Simulation summary

1. LiBeP in R3m: ensemble Monte Carlo (on r²SCAN's valleys corrected by HSE06) drift velocity of electrons at 100 kV/cm 1.24 10⁷ cm/s
2. Be3SiAs2Se2 in Pmc21, bands: hse06, direction: fastest, kelvin: 300, field: 100, length: 50: ensemble Monte Carlo (on r²SCAN's valleys corrected by HSE06) drift velocity of electrons at 100 kV/cm 1.02 10⁷ cm/s, mean energy of electrons at 100 kV/cm 0.115 eV, mean velocity of electrons over their first 50 nm at 100 kV/cm 0.98 10⁷ cm/s, electron mobility along the field by Monte Carlo 300 cm²/(V s)
3. Ge3SiS8 in P-4m2: ensemble Monte Carlo (on r²SCAN's valleys corrected by HSE06) drift velocity of electrons at 100 kV/cm 1.25 10⁷ cm/s